Simulation summary

r2SCAN+U gives Rb2Y2NpO6 (C2/m) an electrons per atom (filled shells, Np 5f) of 3.8, a band centre from the valence band top (filled shells, Np 5f) of -0.87 eV, an electrons per atom (filled shells, O 2p) of 4.9 and a band centre from the valence band top (filled shells, O 2p) of -2.90 eV.
r2SCAN+rVV10 gives C2H2AgClN2S2 (P212121) an electrons per atom (filled shells, Ag 4d) of 9.9, a band centre from the valence band top (filled shells, Ag 4d) of -2.35 eV, an electrons per atom (filled shells, C 2p) of 2.4, a band centre from the valence band top (filled shells, C 2p) of -5.96 eV, an electrons per atom (filled shells, N 2p) of 3.3 and a band centre from the valence band top (filled shells, N 2p) of -6.23 eV.
DFT-r2SCAN predicts that Y11Al2Ge8 (I4/mmm) has an electrons per atom (filled shells, Ge 4p) of 3.1 and a band centre from the Fermi level (filled shells, Ge 4p) of -2.21 eV.
r2SCAN+U gives ZnNiTiO(PO4)2 (Pnma) an electrons per atom (filled shells, Zn 3d) of 10, a band centre from the valence band top (filled shells, Zn 3d) of -5.09 eV, an electrons per atom (filled shells, Ni 3d) of 8.2, a band centre from the valence band top (filled shells, Ni 3d) of -2.14 eV, an electrons per atom (filled shells, Ti 3d) of 1.9 and a band centre from the valence band top (filled shells, Ti 3d) of -3.56 eV.
DFT-r2SCAN predicts that La2Rh4GaGe3 (P-4m2) has an electrons per atom (filled shells, La 5d) of 2.0, a band centre from the Fermi level (filled shells, La 5d) of -2.71 eV, an electrons per atom (filled shells, La 4f) of 0.2, a band centre from the Fermi level (filled shells, La 4f) of -1.90 eV, an electrons per atom (filled shells, Rh 4d) of 8.4 and a band centre from the Fermi level (filled shells, Rh 4d) of -2.75 eV.
DFT-r2SCAN gives MgNiZn (I4mm) an electrons per atom (filled shells, Ni 3d) of 9.1, a band centre from the Fermi level (filled shells, Ni 3d) of -1.66 eV, an electrons per atom (filled shells, Zn 3d) of 10 and a band centre from the Fermi level (filled shells, Zn 3d) of -7.45 eV.
r2SCAN+rVV10 predicts that Fr2NaScAt6 (Fm-3m) has an electrons per atom (filled shells, Sc 3d) of 1.6, a band centre from the valence band top (filled shells, Sc 3d) of -1.92 eV, an electrons per atom (filled shells, At 6p) of 5.5 and a band centre from the valence band top (filled shells, At 6p) of -1.42 eV.
DFT-r2SCAN gives La8RuSn2 (C2/m) an electrons per atom (filled shells, Sn 5s) of 1.3, a band centre from the Fermi level (filled shells, Sn 5s) of -7.25 eV, an electrons per atom (filled shells, Sn 5p) of 2.8 and a band centre from the Fermi level (filled shells, Sn 5p) of -2.03 eV.
DFT-r2SCAN gives Ti6PdC4 (Cmcm) an electrons per atom (filled shells, Ti 3d) of 2.8, a band centre from the Fermi level (filled shells, Ti 3d) of -2.54 eV, an electrons per atom (filled shells, Pd 4d) of 9.1, a band centre from the Fermi level (filled shells, Pd 4d) of -4.11 eV, an electrons per atom (filled shells, C 2p) of 3.4 and a band centre from the Fermi level (filled shells, C 2p) of -3.17 eV.
DFT-r2SCAN gives BaCoAl4 (Pmma) an electrons per atom (filled shells, Ba 5p) of 5.9, a band centre from the Fermi level (filled shells, Ba 5p) of -13.56 eV, an electrons per atom (filled shells, Co 3d) of 8.1, a band centre from the Fermi level (filled shells, Co 3d) of -1.62 eV, an electrons per atom (filled shells, Al 3p) of 2.3 and a band centre from the Fermi level (filled shells, Al 3p) of -3.06 eV.
r2SCAN+U gives CuFeCrO4 (P4122) an electrons per atom (filled shells, O 2p) of 5.1 and a band centre from the valence band top (filled shells, O 2p) of -3.58 eV.
DFT-r2SCAN predicts that Li2MgSbS4 (Imma) has an electrons per atom (filled shells, Sb 5s) of 1.7, a band centre from the Fermi level (filled shells, Sb 5s) of -9.31 eV, an electrons per atom (filled shells, Sb 5p) of 2.3, an electrons per atom (filled shells, S 3p) of 5.0 and a band centre from the Fermi level (filled shells, S 3p) of -2.87 eV.